First-principles data

Q: What does r2SCAN+U give for Eu2O4Si (P21/c)?
A: The T_Curie is 19 K, the mean-field transition temperature TMF is 25 K, the ΘCW is 25 K, the magnon band width is 2.9 meV, the Dsw is 4.8 meV Å² and the micromagnetic exchange constant is 0.28 pJ/m.
In the lab, Eu2O4Si (P21/c) shows a Curie temperature of 5.4 K (monoclinic). In the lab, Eu2O4Si (orthorhombic, Pnma) shows a Curie-Weiss temperature of 10 K (single crystal).